First-principles data

Calculations on the Al_Hf–Zr_Hf complex in ferroelectric orthorhombic hafnium(IV) oxide with HSE06 (remark: the host may rearrange around Al_Hf–Zr_Hf(+2); the host may rearrange around Al_Hf(+1)) yield a binding energy (positive if they attract) (Al_Hf(+1) + Zr_Hf(0) + h⁺ → Al_Hf–Zr_Hf(+2)) of 0.07 eV.
Calculations on the (111) surface of Y2CuO4 [Cmce] (ending in half a plane of O over 2 Y) with r²SCAN yield a surface energy of 1.27 J/m².